Computed values

Crystal  Symmetry  Theory  Result  observed
In4As3Te  I-42m, tetragonal  the Boltzmann equation for a metal (r2SCAN, scaled by Ziman's formula, with PBEsol's spin-orbit correction)  phonon-limited resistivity at 77 K by Ziman's formula in r2SCAN, with any correction for spin-orbit coupling 8.85 μΩ cm  -
B1 PbS  -  r2SCAN+rVV10  density 7.56 g/cm³; energy above competing phases -355 meV/atom; cohesive energy 3.74 eV/atom  density 7.5 g/cm³ (cubic), cohesive energy 574.2 kJ/mol (298 K)
(NO)(PF6)  P1, triclinic  HSE06+D3  calculated least direct gap 4.77 eV; density 2.61 g/cm³; energy above competing phases -46 meV/atom  -
Pd2PtZnAl2  Pmc21, orthorhombic  DFT-r2SCAN  density 10.29 g/cm³; energy above competing phases 53 meV/atom; cohesive energy 4.59 eV/atom; states at Fermi level 0.35 per eV per atom  -
LiSr2Ge6  Amm2  DFT-r2SCAN  energy of formation -0.29 eV/atom  -
MgSn3Sb3Te  Pm-3m  r2SCAN+rVV10  net moment 0.00 μB/atom  -
Be2SiO4  Pc, monoclinic  DFT-r2SCAN  mean linear thermal expansion at 300 K in the full quasi-harmonic approximation by r2SCAN 4.0 10⁻⁶/K; share of the positive part of the expansion at 300 K that modes with a negative Grüneisen parameter cancel, by r2SCAN 0.00 %  Be2SiO4 (phenacite, R-3): linear thermal expansion coefficient 6.36 10⁻⁶/K (298 to 1273 K)
CrV3N4  P-6m2, hexagonal  DFT-r2SCAN  phonon-limited resistivity at 300 K along the best direction in r2SCAN 9.79 μΩ cm; ratio of the highest to the lowest resistivity by direction in r2SCAN 1.66; phonon-limited resistivity at 77 K by Ziman's formula 0.30 μΩ cm; rise of the phonon-limited resistivity with temperature at 300 K in r2SCAN 0.540 % per K; Drude lifetime of the electrons at 300 K in r2SCAN 42.1 fs; plasma energy in r2SCAN 2.96 eV  -